SnCuTb₃Se₇ (P6₃, #173) / r²SCAN / electron mass (in the ab plane) 0.97 m_e / electron mass (along c) 0.30 m_e
HgFr₂Te₂ (C2/m, #12) / r²SCAN+rVV10 / electron mass (at 19° from [101]) 0.22 m_e / electron mass (along b) 0.36 m_e / electron mass (at 21° from c) 0.47 m_e